crystal  symmetry  system  functional  remark  result
Cl₂GeY₂  R-3m, no. 166  -  r²SCAN+D3(BJ)  -  hole mass (harmonic mean over directions) 0.542 m_e
wurtzite AlAs  P63mc  -  AM05  -  hole mass (harmonic mean over directions) 0.297 m_e
C6H10N4O  P-1  -  rVV10  doubtful  hole mass (harmonic mean over directions) 4.804 m_e
SnTe₄Y₂  P1, no. 1  P1-type ordering  DFT-r2SCAN  -  hole mass (harmonic mean over directions) 0.834 m_e; energy relative to the C2/m order 0.217 meV/atom